{"formula": "α-cristobalite SiO2 (101) with a trimethylsiloxy grafting density of 2.4 nm⁻² and a surface OH density of 2.4 nm⁻²", "case": "reacted atomic H (turned into CH4 (with CH3 from the slab, with no bond to the surface)), coverage 0.61 per nm²", "xc": "r2SCAN on r2SCAN+rVV10 geometries", "remark": "one of several forms of this termination; other products may be lower", "shift of the vacuum level by the adsorbate (relative to the adsorbate-free surface) [eV]": -0.03}